{"compound": "SiO2(0001) (α-quartz) bearing 9.7 F nm⁻²", "system": "etch step (*O)SiF3 + Cl2(g) → *OCl + SiClF3(g) (Cl2 breaking the last Si-O back bond; once the site has reacted with 1 HF), 1.44 nm² supercell", "method": "ωB97M-V//r2SCAN+rVV10", "remark": "not checked against measurements", "initial-state adsorption energy E_ads (negative values indicate binding) [eV]": -0.23, "ΔE_rxn (separated reactants → separated products) [eV]": 1.51, "reaction energy from the separated reactants to the adsorbed products, before desorption [eV]": 1.29, "reaction energy of the product desorption step [eV]": 0.23}
{"compound": "a single Pt adatom at a B step (with a triangular microfacet) of Hf(0001)", "method": "r2SCAN+rVV10", "remark": "this method missed its lab check on barriers; the slab's magnetism may be an artefact", "diffusion barrier for hops on the terrace above the step [eV]": 0.297, "hopping activation energy along the base of the step [eV]": 0.267, "step-down diffusion barrier via the hopping mechanism, relative to the upper-edge site [eV]": 1.551, "Ehrlich–Schwöbel barrier via hopping (saddle-point energy at the step minus that on the terrace) [eV]": 1.139, "step-edge exchange barrier for downward transport, referenced to the adatom at the upper edge [eV]": 0.751, "excess energy of the exchange-descent transition state over the terrace-diffusion transition state [eV]": 0.340}
{"compound": "gaseous SeCl(NiPr2)", "system": "name: chloro(diisopropylamido)selenium", "method": "ωB97M-V//ωB97X-D3(BJ)", "remark": "not checked against measurements", "vertical ionization energy [eV]": 8.48, "AEA (anion consists of loosely bound fragments) [eV]": 1.82, "anion VDE (anion is a weakly bound complex of fragments) [eV]": 4.27}
{"compound": "phosphorus-doped ZnSe (F-43m) with a dopant concentration of 6.9×10²⁰ atoms/cm³ (3.12% of the selenium replaced)", "system": "neutral dopants in a periodic supercell, undoped r2SCAN lattice parameters, without SOC", "method": "TASK on r2SCAN geometries", "remark": "not checked against measurements", "Fermi level position below the valence band maximum [eV]": 0.121, "Fermi level position below the conduction band minimum [eV]": 2.878}
{"compound": "single P-for-Se substitution in a freestanding 2H-WSe2 monolayer strained in plane to εxx = εyy = +2%", "method": "HSE06 hybrid DFT", "remark": "not checked against measurements", "formation energy when neutral (from black P and solid Se) [eV]": 1.51}
{"compound": "TaN", "space_group": "P-6m2, No. 187", "system": "Pd_N center", "method": "r2SCAN meta-GGA", "net Bader charge of palladium [e]": -0.98, "local magnetic moment on Pd [μ_B]": 0, "defect relaxation volume [Å3]": 15.6, "nearest Pd–Ta separation [angstrom]": 2.40, "nearest Pd–N separation [angstrom]": 2.95}
{"compound": "an extra Ag atom in amorphous Si4O5N2", "system": "charge +1, Fermi level at mid-gap, mean over cells' lowest sites", "method": "r2SCAN+rVV10 on r2SCAN geometries", "remark": "not checked against measurements; a learned potential made the glass", "solution energy relative to bulk Ag [eV]": 1.67, "E_sol (ref. free Ag atom) [eV]": -1.50}
{"compound": "GaAl3P4", "space_group": "P-43m, No. 215", "system": "Ag_Al center, atomically ordered alloy", "method": "HSE06 hybrid DFT", "q_max (stable charge states) [e]": 1, "lowest thermodynamically stable charge state [e]": -2}